DFT results

crystal	symmetry	case	method	remark	result
(0001) Pt2Ag surface	P-3m1, no. 164	-	the study of adsorption in HSE06 (starting from r²SCAN's structures)	-	energy of sulfur adsorption with the Heyd–Scuseria–Ernzerhof (HSE06) functional -1.216 eV
(0001) Cu3Ga surface	P6_3/mmc, no. 194	-	the study of adsorption in HSE06 (starting from r²SCAN's structures)	-	energy of sulfur adsorption with the Heyd–Scuseria–Ernzerhof (HSE06) functional -0.702 eV
(11-21) hexagonal Pd2Ge surface	P-62m, no. 189	-	the study of adsorption in HSE06 (starting from r²SCAN's structures)	on one of two sides that nearly tie	energy of sulfur adsorption with the Heyd–Scuseria–Ernzerhof (HSE06) functional -0.798 eV; E_ads(H) − E_ads(S) (HSE06) 0.27 eV
(111) LiIrB surface	Fddd, no. 70	-	the study of adsorption in HSE06 (starting from r²SCAN's structures)	-	energy of sulfur adsorption with the Heyd–Scuseria–Ernzerhof (HSE06) functional -2.484 eV
(103) Cu2PS4 surface	I-4, no. 82	-	the study of adsorption in HSE06 (starting from r²SCAN's structures)	-	energy of sulfur adsorption with the Heyd–Scuseria–Ernzerhof (HSE06) functional -0.24 eV
(100) Ti3AlC4 surface	Pm-3m, no. 221	-	the study of adsorption in HSE06 (starting from r²SCAN's structures)	-	energy of sulfur adsorption with the Heyd–Scuseria–Ernzerhof (HSE06) functional -1.71 eV
Zn5Te4Se	P3m1	(11-20) surface	the study of adsorption in HSE06 (starting from r²SCAN+rVV10's structures)	-	energy of sulfur adsorption with the Heyd–Scuseria–Ernzerhof (HSE06) functional 0.80 eV
(110) TbIrGa3 surface	Pm-3m, no. 221	-	the study of adsorption in HSE06 (starting from r²SCAN's structures)	-	energy of sulfur adsorption with the Heyd–Scuseria–Ernzerhof (HSE06) functional -2.116 eV